When Ba₃Ru₂TaO₉ [P6₃/mmc, No. 194] is calculated with r2SCAN meta-GGA, the mean Ba Bader volume is 21.3 Å³, the mean Ru Bader volume is 10.8 Å³, the mean Ta Bader volume is 8.9 Å³ and the mean O Bader volume is 12.1 Å³.

When Sr₂ErCu₂GaO₇ [Ima2, No. 46] is calculated with r2SCAN+U, the mean Sr Bader volume is 16.3 Å³, the mean Er Bader volume is 12.1 Å³, the mean Cu Bader volume is 9.6 Å³, the mean Ga Bader volume is 9.6 Å³ and the mean O Bader volume is 13.4 Å³.

We ran r2SCAN meta-GGA on Mn₂Pd₉Bi [P4/mmm, No. 123] and found that its mean Mn Bader volume is 11.0 Å³, its mean Pd Bader volume is 16.4 Å³ and its mean Bi Bader volume is 18.2 Å³.

We ran r2SCAN meta-GGA on La3Sc2Ge3 [P63/mcm] and found that its mean La Bader volume is 26.4 Å³, its mean Sc Bader volume is 14.4 Å³ and its mean Ge Bader volume is 33.5 Å³.

We ran r2SCAN meta-GGA on Na₃AcO₃ [Pm-3m, No. 221] and found that its mean Na Bader volume is 11.2 Å³, its mean Ac Bader volume is 22.2 Å³ and its mean O Bader volume is 22.4 Å³.

When Ag3Zn2In2 [P-1] is calculated with r2SCAN meta-GGA, the mean Ag Bader volume is 19.7 Å³, the mean Zn Bader volume is 15.6 Å³ and the mean In Bader volume is 20.6 Å³.

When K₂GaPuBr₆ [P2₁/c, No. 14] is calculated with r2SCAN+U, the mean K Bader volume is 23.1 Å³, the mean Ga Bader volume is 24.3 Å³, the mean Pu Bader volume is 21.5 Å³ and the mean Br Bader volume is 43.4 Å³.

When FeTaTe₄ [C2/m, No. 12] is calculated with r2SCAN+rVV10, the mean Fe Bader volume is 12.2 Å³, the mean Ta Bader volume is 15.2 Å³ and the mean Te Bader volume is 31.6 Å³.

We ran r2SCAN+U on LiPuCl₅ [C2/c, No. 15] and found that its mean Li Bader volume is 3.8 Å³, its mean Pu Bader volume is 18.2 Å³ and its mean Cl Bader volume is 35.5 Å³.

We ran r2SCAN+rVV10 on GeTeSe [C2/m, No. 12] and found that its mean Ge Bader volume is 17.7 Å³, its mean Te Bader volume is 36.1 Å³ and its mean Se Bader volume is 33.1 Å³.

When BaPb₂MnSe₄ [Cmcm, No. 63] is calculated with r2SCAN+rVV10, the mean Ba Bader volume is 28.5 Å³, the mean Pb Bader volume is 25.5 Å³, the mean Mn Bader volume is 14.5 Å³ and the mean Se Bader volume is 35.2 Å³.

We ran r2SCAN meta-GGA on LaNiAl [P2₁/c, No. 14] and found that its mean La Bader volume is 23.7 Å³, its mean Ni Bader volume is 24.4 Å³ and its mean Al Bader volume is 15.6 Å³.

When LaRhBi₃ [Pbcm, No. 57] is calculated with r2SCAN+rVV10, the mean La Bader volume is 23.6 Å³, the mean Rh Bader volume is 19.4 Å³ and the mean Bi Bader volume is 30.9 Å³.

When Zr₂TiIn₂ [C2/m, No. 12] is calculated with r2SCAN meta-GGA, the mean Zr Bader volume is 19.8 Å³, the mean Ti Bader volume is 15.5 Å³ and the mean In Bader volume is 26.2 Å³.

We ran r2SCAN meta-GGA on Bi6SnO12 [R-3] and found that its mean Bi Bader volume is 17.6 Å³, its mean Sn Bader volume is 10.2 Å³ and its mean O Bader volume is 14.3 Å³.

When LaMgAuGa [F-43m, No. 216] is calculated with r2SCAN meta-GGA, the mean La Bader volume is 21.7 Å³, the mean Mg Bader volume is 7.6 Å³, the mean Au Bader volume is 32.9 Å³ and the mean Ga Bader volume is 28.9 Å³.

When Ho₅Si₃B [P6₃/mcm, No. 193] is calculated with r2SCAN meta-GGA, the mean Ho Bader volume is 17.1 Å³, the mean Si Bader volume is 30.8 Å³ and the mean B Bader volume is 18.2 Å³.

We ran r2SCAN+rVV10 on stibnite-type BiSbSe₃ and found that its mean Bi Bader volume is 24.8 Å³, its mean Sb Bader volume is 24.0 Å³ and its mean Se Bader volume is 30.4 Å³.

We ran r2SCAN meta-GGA on Li4ZrF8 [Pnma] and found that its mean Li Bader volume is 2.8 Å³, its mean Zr Bader volume is 9.2 Å³ and its mean F Bader volume is 13.4 Å³.

We ran r2SCAN+rVV10 on diphosphorus triselenide (P₂Se₃) [P2₁/c, No. 14] and found that its mean P Bader volume is 20.3 Å³ and its mean Se Bader volume is 28.6 Å³.

We ran r2SCAN meta-GGA on LaNiRhSnSb [P4/nmm, No. 129] and found that its mean La Bader volume is 22.2 Å³, its mean Ni Bader volume is 15.7 Å³, its mean Rh Bader volume is 21.5 Å³, its mean Sn Bader volume is 21.9 Å³ and its mean Sb Bader volume is 23.5 Å³.

When Rb₃K(O₂)₄ [I-42m, No. 121] is calculated with r2SCAN meta-GGA, the mean Rb Bader volume is 27.6 Å³, the mean K Bader volume is 21.1 Å³ and the mean O Bader volume is 17.8 Å³.

We ran r2SCAN meta-GGA on CrNi₂Zn [P4/mmm, No. 123] and found that its mean Cr Bader volume is 10.5 Å³, its mean Ni Bader volume is 12.4 Å³ and its mean Zn Bader volume is 11.2 Å³.

We ran r2SCAN meta-GGA on Pd₆CuZn₂ [Fmmm, No. 69] and found that its mean Pd Bader volume is 15.8 Å³, its mean Cu Bader volume is 10.9 Å³ and its mean Zn Bader volume is 10.6 Å³.